{"formula": "MgPdSn", "sg": "Pnma, orthorhombic", "xc": "r2SCAN meta-GGA", "volumetric mass density [g/cc]": 7.06, "energy above the convex hull of competing phases [meV/atom]": 35, "cohesive energy of the solid [eV/atom]": 3.53, "electronic DOS g(EF) [per eV per atom]": 0.22}
{"formula": "Be4TeO7", "sg": "F-43m", "xc": "r2SCAN meta-GGA", "volumetric mass density [g/cc]": 4.20, "cohesive energy of the solid [eV/atom]": 5.47, "measured": "density = 4.2 g/cm³ (cubic, powder, measured density)"}
{"formula": "Bi3In4Tl", "sg": "I4/mcm, tetragonal", "xc": "r²SCAN+rVV10", "volumetric mass density [g/cc]": 9.29, "cohesive energy of the solid [eV/atom]": 2.53, "electronic DOS g(EF) [per eV per atom]": 0.488}
{"formula": "C4NNb4Sc", "sg": "P3m1, trigonal", "xc": "r2SCAN meta-GGA", "volumetric mass density [g/cc]": 7.06, "energy above the convex hull of competing phases [meV/atom]": 78, "cohesive energy of the solid [eV/atom]": 7.37, "electronic DOS g(EF) [per eV per atom]": 0.37}